{"compound": "ScAl3", "space_group": "Pm-3m", "system": "defect pair of a missing Sc atom and interstitial H, in a hole beside the vacant site", "method": "LAK + defect scattering theory", "remark": "not checked against measurements", "residual resistivity increase per at.% of defects, dilute limit [μΩ cm per at.%]": 12.7}
{"compound": "AlNb3", "space_group": "Pm-3n", "system": "one added atom of niobium, on an Al site, having kicked out the Al atom", "method": "LAK + defect scattering theory", "remark": "not checked against measurements; the lattice has imaginary phonons in one or more functionals; may not be converged with the cell's size; less reliable, as a host atom has left its site; may depend on the cell's size", "residual resistivity increase per at.% of defects, dilute limit [μΩ cm per at.%]": 71.2}
{"compound": "AlAu", "space_group": "P21/m", "system": "reconfigured defect derived from N substituting for Au, relaxed from the 2e Au site with its nearest neighbor Al at 2.59 Å, cell angle β = 92°", "method": "PBEsol + defect scattering theory", "remark": "not checked against measurements; a host atom left its site as it relaxed", "direction-averaged residual resistivity per atomic percent in the dilute limit [μΩ cm per at.%]": 27.4}